Calculated properties

| Crystal | Symmetry | Theory | Result |
|---|---|---|---|
| BeRu3Ti4 | Im-3m | r²SCAN | average DOS within approximately ±0.4 eV of the Fermi level 0.300 states/eV per atom |
| SnBa4SiS8 | Pm | HISS | calculated band gap E_g 4.0 eV |
| MgCd4S4Se | R3m | r²SCAN | ε(0) 9 |
| SrBaCs2AsSb | Pmm2 | r²SCAN | V/N 47 A^3/atom |